First-principles data

crystal; symmetry; method; remark; total magnetic moment per atom [Bohr magnetons per atom]
UNiZn; P-62m; DFT-r2SCAN; -; 0.0
NbTe5; #63; vdW-DF-cx; -; 0.0
Cs2GeCl6; Fm-3m; rev-vdW-DF2; -; 0.0
Y4AgIn3; #123; DFT-r2SCAN; the magnetic order is undecided; 0.0
CaScBi; #139; DFT-r2SCAN; the magnetic order is undecided; 0.3
NaV(HPO4)(PO4); #7; r2SCAN+U; -; 0.1
half-Heusler LiGaSi; -; HSEsol; -; 0.0
Bi3In5O12; #230; DFT-r2SCAN; -; 0.0
FeVSbO6; #102; r2SCAN+U+rVV10; -; 0.0
LaLuPt; #129; r2SCAN+D4; -; 0.0
DyZn5; #191; DFT-r2SCAN; 4f moments left out; 0.0
Sn4SbTe3; #166; optB86b-vdW; -; 0.0